{"compound": "TiZnGa", "space_group": "P63/mmc, #194", "method": "PET-MAD-S 1.6 (machine-learned potential)", "cell volume per atom [A^3/atom]": 15.2}